Calculated properties

monoclinic ZrO₂(010) sandwiched between TiN(001) electrodes with an excess of 5.5 O atoms/nm², interstitial H (2.0 Å into the monoclinic ZrO2(010) from the electrode's outer plane; nearest its centre are H at 0.0 Å, O at 1.0 Å and O at 2.1 Å) in a stack / PBEsol on r²SCAN geometries (remark: atoms' shifts narrowly missed their lab check; one small model of the interface) / defect-induced initial-state Zr 3d core-level shift for one atom 2.8 Å from the defect center: 0.00 eV / defect-induced initial-state O 1s binding-energy shift averaged over 2 atoms 2.9 Å from the defect center: 0.05 eV / defect-induced initial-state Ti 2p core-level shift for one atom 2.9 Å from the defect center: 0.02 eV / defect-induced initial-state N 1s core-level shift for one atom 3.0 Å from the defect center: 0.05 eV / defect-induced initial-state O 1s core-level shift for one atom 3.0 Å from the defect center: -0.01 eV / defect-induced initial-state Ti 2p core-level shift for one atom 3.3 Å from the defect center: 0.02 eV